DFT results

When an O atom (bonded to 2 In and 2 Zn; 2.75 Å from the defect) at an O vacancy holding one H (charge -1; as H on metal; the missing O was bonded to 2 In and 1 Ga; nearest metals Ga at 1.7 Å, In at 2.1 Å, Zn at 2.7 Å, In at 3.4 Å and Zn at 3.5 Å) in amorphous In-Ga-Zn oxide (In:Ga:Zn = 4:2:3) is calculated with LAK on r2SCAN geometries (remark: such values missed their lab check; a learned potential made the glass; it may ionize in a larger cell; metals trap two of the electrons, and in HSE06 such forms are almost never as stable as charge +1; includes a lasting rearrangement of the glass; the sign means little, as η is near 1), the quadrupole coupling C_Q of ¹⁷O is -2.03 MHz.
When a single Cu adatom at an A-type step on Cu(111) with Ti in every other edge site is calculated with transition-state theory on PBEsol (remark: the same calculation in r2SCAN+rVV10 missed its lab check on barriers; the added element's arrangement is assumed), the rate per path of hopping along the step's foot (25 °C) is 230000 s⁻¹, the rate per path of hopping along the step's foot (100 °C) is 6.4e+06 s⁻¹, the rate per path of hopping along the step's foot (250 °C) is 2.8e+08 s⁻¹ and the rate per path of hopping along the step's foot (400 °C) is 2.3e+09 s⁻¹.
When an O atom (bonded to 4 Zn; 3.48 Å from the defect) at an O vacancy (charge 0; the missing O was bonded to 1 Ga and 2 Zn; nearest metals Zn at 1.5 Å, Ga at 1.6 Å, Zn at 1.8 Å, Zn at 3.4 Å and In at 3.6 Å) in a-In–Ga–Zn–O with cation ratio In:Ga:Zn = 1:1:4 is calculated with HSE06 on r2SCAN geometries (remark: such values missed their lab check; a learned potential made the glass; the sign means little, as η is near 1), the quadrupole coupling C_Q of ¹⁷O is -2.64 MHz.
We ran HISS on the C(Si)–H(i) pair in β-trisilicon tetranitride (space group No. 176) (net spin 0 μB at charge +1 and 1 μB at charge 0) (remark: one charge is never the lowest (negative U); such values missed their lab check) and found that its vertical emission energy if radiative (electron capture at charge +1) is 2.18 eV, its vertical photoionization energy (electron release from charge 0) is 4.55 eV, its vertical emission energy if radiative (hole capture at charge 0) is 2.07 eV and its vertical photoionization energy (hole release from charge +1) is 4.45 eV.
We ran rev-vdW-DF2 on the BHF2/Mo(110) adsorption system and found that its zero-point energy change on adsorption is -0.01 eV, its net Bader charge on the adsorbate is -0.73 e, its work function change on adsorption (one adsorbate per 1.12 nm²) is 0.06 eV and its highest harmonic wavenumber of the adsorbate is 1675 cm-1.
We ran ωB97M-V/SMD//B3LYP-D4 with 12 explicit outer waters on the complexation reaction [MnF3(H2O)3] + F⁻ ⇌ [MnF4(H2O)2]⁻ + H2O in aqueous solution (remark: this method missed its lab check; the method's mean absolute error on like measurements is 1.8 log units) and found that its log10 of the binding constant at 25 °C is 2.6 and its standard Gibbs energy of reaction at 25 °C is -15.0 kJ/mol.
We ran harmonic transition-state theory on optB88-vdW//rev-vdW-DF2 on CH3C(O)CHC(CH2)O* → CH3CCHC(CH2)O* + O* on Al/Co-terminated CoAl(110) (remark: the same calculation in rev-vdW-DF2 missed its lab check on barriers; the program warned about an electronic state) and found that its log10 of the forward rate constant in s⁻¹ (200 °C) is 6.2, its log10 of the forward rate constant in s⁻¹ (300 °C) is 7.4, its log10 of the forward rate constant in s⁻¹ (400 °C) is 8.3 and its log10 of the backward rate constant in s⁻¹ (300 °C, per site at unit coverages) is 3.6.
We ran scalar-relativistic MP2 on an isolated neutral Ca–Ca atom pair (lowest electronic state found, head-on collision, by centre-of-mass energy) (remark: not checked against measurements) and found that its distance of closest approach (at 1 eV) is 2.987 Å, its distance of closest approach (at 3 eV) is 2.429 Å, its distance of closest approach (at 30 eV) is 1.340 Å, its distance of closest approach (at 100 eV) is 0.978 Å, its distance of closest approach (at 300 eV) is 0.725 Å and its distance of closest approach (at 1000 eV) is 0.4781 Å.
We ran r2SCAN+rVV10 on a P4mm PbTiO3(001) ferroelectric capacitor with RuO2-terminated SrRuO3(001) top and bottom electrodes in short circuit (9 cation planes thick, ending in PbO, cubic perovskite SrRuO3 strained to fit the film, abrupt single-domain model, planes counted from the interface that the polarization points away from) (remark: not checked against measurements) and found that its density of states at the Fermi level in cation plane 7 is 0.0026 per eV per cation, its density of states at the Fermi level in cation plane 8 is 0.015 per eV per cation and its density of states at the Fermi level in cation plane 9 is 0.074 per eV per cation.
We ran ωB97M-V//r2SCAN+rVV10 on POCl3 bound to hydroxylated α-Al2O3(0001), areal density of bridging OH 15.3/nm² (coverage 0.73 per nm², intact) (remark: not checked against measurements) and found that its adsorption energy (negative if bound) is -0.61 eV.
When the reaction Si3H8(g) + H* → SiH3* + Si2H6(g) (exchange with a surface group; the molecule's Si atom gives one of its own H atoms to the leaving group, and takes the surface's) at a surface Si atom on Si(110) surface with H termination (1.25 nm² cell) is calculated with RPBE//r2SCAN+rVV10 (remark: not checked against measurements), the activation barrier (from the adsorbed state) is 1.70 eV, the transition-state energy (relative to the separated reactants) is 1.92 eV, the reverse barrier (from the adsorbed products) is 1.67 eV and the overall barrier (largest rise from any state to a later one, desorption included) is 1.92 eV.
When the etch step (*Ge)2(*GeCl)GeCl + H2O(g) → (*Ge)2GeCl(OH) + *GeHCl (H2O breaking the Ge-Ge dimer bond) on Ge(100)-(2×1):Cl with one Cl per dimer atom (1.28 nm² cell) is calculated with r2SCAN+rVV10, the Ge-O distance at the transition state (a bond that the reaction forms) is 1.89 Å, the Ge-H distance at the transition state (a bond that the reaction forms) is 1.77 Å, the O-H distance at the transition state (a bond that the reaction breaks) is 1.23 Å, the Ge-Ge distance at the transition state (a bond that the reaction breaks) is 3.60 Å and the lower bound on the transition state's imaginary frequency is 725 cm-1.